Simulation summary

| Formula | Symmetry | Case | lab value | Theory | Remark | Result |
|---|---|---|---|---|---|---|
| Hf2TiCN2 | Imm2 | (0 1 0) surface plane, 6.8 Å thick film | - | DFT-PBE | - | work function 2.77 eV |
| WGeSi | I4mm | (1 0 0) surface plane, 9.8 Å thick film | - | DFT (LDA) | doubtful: it includes the strain energy of another functional's geometry | surface energy 2.65 J/m² |
| TaSi3C4 | P-43m | - | - | DFT-PBE | - | volume 11.6 Å³ per atom |
| Y2ClF | R3m | (11-20) surface plane, 3.7 Å thick film | - | DFT (LDA) | - | density of states within about 0.2 eV of the Fermi level 1.095 states/eV per atom |
| wurtzite CdTe | P63mc | (11-20) surface plane, 9.2 Å thick film | CdTe (cubic, F-43m): electron affinity = 4.28 eV | HSE06@PBE | - | electron affinity 3.47 eV |
| HfSeTe | P3m1 | sheet, 2 layers | - | PBE+D3(BJ) | - | cleavage energy 0.48 J/m² |
| MgTe | - | (10-10) thin film, ~7 Å thick | - | DFT-PBE | - | electron affinity 4.12 eV |
| diaspore (HAlO2) | Pnma | (010) surface, 4.3 Å film | - | DFT-PBEsol | - | electron affinity 4.61 eV |
| ordered Zr0.5Ti0.5N | R-3m | - | - | DFT-PBE | - | density of states within about 0.2 eV of the Fermi level 0.384 states/eV per atom |
| SrCu2N2 | P2/m | - | - | DFT-PBEsol | - | volume 13.6 Å³ per atom |
| Cd2HgSSe2 | Imm2 | (1 0 0) surface plane, 8.5 Å thick film | - | PBE+D3 | doubtful: it includes the strain energy of another functional's geometry | surface energy 0.43 J/m² |
| Al2Ga2SbAs3 | Cmm2 | - | - | DFT-r2SCAN | - | longitudinal speed of sound in a polycrystal 5.191 km/s; transverse speed of sound in a polycrystal 3.019 km/s; elastic Debye temperature 344.0 K |